* magnesium pyrovanadate in No. 15, (0 0 1) slab, Mg-terminated, with O beneath, from the bulk band edges: hybrid DFT (HSE06) EA 3.92 eV
* Ca2MnWO6 in P21/c, (001) surface, ending in half a plane of Ca over O, O, O, MnW, O, O, O, 2 Ca and O, from the bulk band edges: hybrid DFT (HSE06) EA 0.76 eV
* MgIn2S4 in Fd-3m, (100) surface, ending in half a plane of Mg over In2S4, from the bulk band edges: hybrid DFT (HSE06) EA 4.21 eV
* potassium chloropalladite in No. 123, (1 1 1) slab, Cl-terminated, with K2PdCl2 beneath, from the bulk band edges: hybrid DFT (HSE06) EA 4.14 eV